Within PBE, Sc2H3P3O9 [P63/m] (+3.6% biaxial strain parallel to (0001)) is found to have a strain component in the direction normal to (0001) of -0.676 %.